Computed values

a polar o-phase (Pca21) ZrO2 (110) film with 8 layers of metal ions and vacuum on both sides (unpassivated film, lattice optimized in the film plane, pre-relaxation areas, c is the polar axis) was studied in r²SCAN+rVV10 (remark: not checked against measurements; the k-mesh can miss a band edge), where its mean ionization potential (IP) of the top and bottom surfaces equals 5.93 eV, its electron affinity averaged over both surfaces equals 1.89 eV and its theoretical E_gap (counting any surface states) equals 4.0 eV.
an unsupported (001) nanosheet comprising 6 cationic layers of t-Hf0.5Zr0.5O2 (P42/nmc) (indices for lattice parameters 3.6, 3.6 and 5.2 Å, cation planes alternately Hf and Zr, 1×2 slab, pristine surfaces) was studied in one-shot HSE06 on r²SCAN+rVV10 orbitals and geometries (remark: not checked against measurements; it may have no barrier to the lower form; only metastable; the k-mesh can miss a band edge), where its mean ionization potential (IP) of the top and bottom surfaces equals 8.39 eV, its electron affinity averaged over both surfaces equals 3.08 eV and its theoretical E_gap (counting any surface states) equals 5.3 eV.